Calculated properties

the (001) Ga2In2IrSr surface (Pmma) (t_film = 7.3 Å) was studied in r2SCAN meta-GGA, where its mean distance to the nearest neighbour equals 2.721 Å, its distance between the film's outermost nuclei equals 5.500 Å and its shortest distance between two atoms equals 2.386 Å.
the (11-20) GaInNi4Zr2 surface (P-3m1) (t_film = 10.4 Å) was studied in GGA-PBEsol, where its density of states within about 0.2 eV of the Fermi level equals 0.772 states/eV per atom.
Sn substituting for Hg in stannite Cu2HgSiTe4 (I-42m) (1 in 4) was studied in HSE06 hybrid DFT (remark: doubtful), where its net spin moment of the cell equals 0.000 μB.
Within r2SCAN meta-GGA, a substitutional silicon impurity at the indium site (SiIn) in NaCl-type indium arsenide (12.5% Si substitution) is found to have a lattice constant a of 5.635 Å, a mean distance from the doped site to its 6 nearest neighbours of 2.639 Å and a change in volume per atom of -2.667 %.
Within HSE12, the (100) Sc2Se surface (Pnma) (t_film = 3.6 Å) (remark: doubtful) is found to have an electron affinity of 3.16 eV.
Within GGA-PBEsol, the (11-20) Sc3GeS2 surface (P-3m1) (t_film = 5.6 Å) is found to have a surface energy of 1.38 J/m².
A slab model of the (11-20) surface of PdMg3 (~12 Å thick, outermost Mg replaced by Cd) was studied in r2SCAN meta-GGA, where its calculated band gap equals 0.00 eV.
Within GGA-PBEsol, the (110) InGeI3 surface (Cmcm) (t_film = 16.5 Å) is found to have an ionization energy of 5.50 eV.
Within r2SCAN+D3(BJ), the (11-20) LiRbGeF6 surface (P312) (t_film = 10.4 Å) is found to have an electron affinity of 3.07 eV.
A substitutional silver impurity at the cadmium site (AgCd) in CdCaBaSb2 (Cmc21) (1 in every 6 substituted) was studied in GGA-PBEsol, where its calculated gap between filled and empty levels equals 0.000 eV.
Within GGA-PBEsol, TiZrGe (I4/mmm) is found to have a density of states within about 0.4 eV of the Fermi level of 0.914 states/eV per atom.
Within MS2, a substitutional tungsten impurity at the tin site (WSn) in fluorite-type Sn2Pt (1 in every 16 substituted) (remark: doubtful: it includes the strain energy of another functional's geometry) is found to have a substitution energy of 2.56 eV.
The (010) surface of InGa2N2As (Imm2) (7.3 Å film) was studied in vdW-DF-cx, where its density of states within about 0.2 eV of the Fermi level equals 0.231 states/eV per atom.
Within r2SCAN meta-GGA, a neutral molybdenum vacancy (VMo) in Al8Ir2Mo (Immm) (44 atoms/cell) is found to have a mean outward shift of the defect site's first shell of neighbours of -0.110 Å and a largest shift of a host atom of 0.160 Å.
Within HSE06 hybrid DFT, Cl substituting for Te (3-fold site) in a sheet of Sb2Te3 (1 in 36) (remark: doubtful) is found to have a work function of 4.47 eV.
the (110) Co2Fe surface (C2/m) (t_film = 10.2 Å) was studied in HSE06 hybrid DFT (remark: doubtful: it includes the strain energy of another functional's geometry), where its surface energy equals 2.52 J/m².